Computed values

compound	symmetry	system	functional	effective mass of electrons [m0]
Cd2Sn3O8	C2/m	-	r²SCAN-L	0.23
Sr3Ga3Ge2TaO14	P321	+3% biaxial (0001) strain at constant perpendicular cell length	DFT-HSE06	0.41
Sr3Bi2O8	R-3m	-	mBJ	0.47
carbon dioxide-III	Cmce	pressurized to 2 GPa	EV93	1.06
calcium ferrite-type CaAl2O4	-	pressurized to 4 GPa	DFT-PBEsol	0.82
CsAuSe2	P4/mbm	-	AK13	0.88
MgCu2SiSSe3	Cm	(001)-plane biaxial strain: +0.8%	WC	0.15
C2H4P4	Cc	-	HSE06+D3(BJ)	0.86
NaScRuH6	F-43m	-	DFT-r2SCAN	0.83
CdZnSnO4	Pmma	-	DFT-r2SCAN	0.20
orthorhombic-I HfO2	Pbca	+4.5% shear strain between [001] and [010]	AK13	1.52
Zn3SbI3	Pm	-	SG4	0.16